Q: What does DFT-r2SCAN give for a chlorine substitutional on oxygen (Cl_O) in corundum-type Cr2O3 (1 in 24) (remark: doubtful)?
A: The total spin moment per cell is 0.136 μB and the maximum local spin moment is 2.351 μB.

Task: estimate the DFT (LDA) result for the neutral arsenic vacancy (V_As) (next to 4 Ga) in Ga2AlAs3 [P3m1] (24-atom cell) (remark: doubtful).
Answer: total spin moment per cell 0.099 μB and maximum local spin moment 0.006 μB

Q: What does DFT-PBE give for the neutral silicon vacancy (V_Si) in ScInSi2O7 [C2] (33-atom cell)?
A: The total spin moment per cell is 4 μB and the maximum local spin moment is 0.719 μB.

Task: estimate the DFT (LDA) result for the neutral gallium vacancy (V_Ga) (site 2 of 4) in InGa4AlN6 [Cm] (36-atom cell) (remark: doubtful: the moment doesn't fit the electron count, so bands are partly filled on this k-mesh).
Answer: total spin moment per cell 2.699 μB and maximum local spin moment 0.405 μB

Q: What does DFT-PBEsol give for Ti substituting for Al in rhombohedral BiAlO3 [R3c] (1 in 8) (remark: doubtful: the moment doesn't fit the electron count, so bands are partly filled on this k-mesh)?
A: The total spin moment per cell is 0.775 μB and the maximum local spin moment is 0.452 μB.

Task: estimate the DFT (LDA) result for a bismuth substitutional on silicon (Bi_Si) (site 3 of 4) in SiO2 [P1] (12.5% Bi).
Answer: total spin moment per cell 1 μB and maximum local spin moment 0.186 μB

Q: What does DFT-PBE give for a ruthenium substitutional on cobalt (Ru_Co) in B2 CoSi (1 in 16) (remark: doubtful)?
A: The total spin moment per cell is 8.991 μB.

Task: estimate the PBE0 result for Si substituting for N (site 1 of 6) in In5AlN6 [P3m1] (1 in 18) (remark: doubtful).
Answer: total spin moment per cell 0.010 μB and maximum local spin moment 0.001 μB

Task: estimate the DFT (LDA) result for a phosphorus substitutional on oxygen (P_O) (next to 2 Al) in YAlO3 [R3] (8.33% P).
Answer: total spin moment per cell 1 μB and maximum local spin moment 0.303 μB

Q: What does DFT-PBEsol give for N substituting for O (next to 1 W) in WMoO6 [P4mm] (8.33% N)?
A: The total spin moment per cell is 1 μB and the maximum local spin moment is 0.387 μB.

Task: estimate the WC result for a germanium substitutional on manganese (Ge_Mn) in CaMn2O4 [Fddd] (1 in 8).
Answer: total spin moment per cell 5 μB and maximum local spin moment 4.470 μB

Task: estimate the optB86b-vdW result for a tin substitutional on gallium (Sn_Ga) (site 2 of 2) in In2Ga2Se3Te [P3m1] (1 in 8) (remark: doubtful).
Answer: total spin moment per cell 0.415 μB and maximum local spin moment 0.076 μB